Computed values

Formula  Symmetry  System  Theory  Remark  Result
MnSeO4  Cmcm  -2.25% biaxial strain in the (001) plane  DFT (PBEsol)  -  net spin moment 0.83 μB per atom
GeNV₃  Cmcm, no. 63  -  DFT (r2SCAN)  -  unit cell dimension a 3.029 Å; unit-cell edge length b 10.04 Å; c 7.733 Å; mass density 6.767 g cm⁻³; mean distance to the closest neighbouring atom 2.102 Å; distance from vanadium to the closest atom in its first coordination shell 1.965 Å
GeHfO₃  P4mm, no. 99  -  hybrid DFT (HSE06)  -  calculated minimum direct band gap 3.562 eV
Ba₂F₂O₂Pd  I4/mmm, no. 139  -  hybrid DFT (HSE06)  doubtful  calculated minimum direct band gap 1.733 eV